Simulation summary

- BaMgCrF7 (space group P21/c): r2SCAN+U cell volume per atom 12.9 Å3/atom
- Ce2BiN (cerium bismuth nitride) (space group P4/nmm): DFT-r2SCAN (remark: the magnetic order is undecided) largest atomic magnetic moment 0.92 Bohr magnetons, magnetization 0.21 T, abs((N_↑ − N_↓)/(N_↑ + N_↓)) at E<sub>F</sub> 85 %, min(E<sub>non</sub>-FM) − E<sub>FM</sub> 3 meV per magnetic atom